Formula; Symmetry; Theory; Formation energy per atom [eV/atom]
ordered Ge2.5Si0.5N4; R-3m, No. 166; DFT (LDA); -0.51